GGA-PBEsol gives a single adsorbed molybdenum atom on (110)-oriented tungsten strained 3% in biaxial tension (remark: not checked against measurements) an activation energy for adatom hopping along the easiest direction of 0.861 eV.
r2SCAN+rVV10 predicts that a single Ru adatom on Mo(110) with Au in a quarter of its top layer (remark: not checked against measurements; the added element's arrangement is assumed) has an activation energy for adatom hopping along the easiest direction of 1.457 eV and an activation barrier for atomic exchange between the adatom and the surface layer of 0.799 eV.
r2SCAN+rVV10 gives W_1 on Rh(100) (remark: this method missed its lab check on barriers; the adatom is metastable, as it's lower once it enters or rearranges the surface; the program warned about an electronic state) an activation energy for adatom hopping along the easiest direction of 1.645 eV and an activation barrier for atomic exchange between the adatom and the surface layer of 0.762 eV.
RPBE gives a single adatom of Ru on Co(0001) with one quarter of its top-layer sites taken by Sn (remark: not checked against measurements; the added element's arrangement is assumed) an activation energy for adatom hopping along the easiest direction of 0.686 eV and an activation barrier for atomic exchange between the adatom and the surface layer of 1.280 eV.
GGA-PBEsol gives a single Al adatom on Cu(111) (remark: the same calculation in r2SCAN+rVV10 missed its lab check on barriers) an activation energy for adatom hopping along the easiest direction of 0.048 eV.
GGA-PBEsol predicts that a Ru self-adatom on Ru(0001) with 25 at.% Co in the outermost layer (remark: not checked against measurements; the added element's arrangement is assumed) has an activation energy for adatom hopping along the easiest direction of 0.646 eV.
r2SCAN+rVV10 gives a single Cr atom adsorbed on clean TiN(111) with Ti as the outermost layer (remark: this method missed its lab check on barriers; the program warned about an electronic state; the slab's magnetism may be an artefact) an activation energy for adatom hopping along the easiest direction of 0.102 eV.
RPBE gives a single Cu adatom on Ta(110) with Ir in a quarter of its top layer (remark: not checked against measurements; the added element's arrangement is assumed) an activation energy for adatom hopping along the easiest direction of 0.397 eV.
r2SCAN+rVV10 gives a single Al adatom on bare NiAl(110) (remark: this method missed its lab check on barriers) an activation energy for adatom hopping along the easiest direction of 0.385 eV and a hopping diffusion barrier along the second easiest direction of 0.626 eV.
r2SCAN+rVV10 predicts that a lone Au adatom on H/Si(111) with every first-layer Si atom bearing one H (remark: this method missed its lab check on barriers; it has partly or wholly broken a bond of the surface) has an activation energy for adatom hopping along the easiest direction of 0.551 eV.
GGA-PBEsol gives one adsorbed iridium atom on the (111) surface of Ir (remark: the same calculation in r2SCAN+rVV10 missed its lab check on barriers) an activation energy for adatom hopping along the easiest direction of 0.399 eV.
rev-vdW-DF2 predicts that a single As adatom on bare InAs(110) (remark: the same calculation in r2SCAN+rVV10 missed its lab check on barriers; probably depends on the cell's size) has an activation energy for adatom hopping along the easiest direction of 0.633 eV.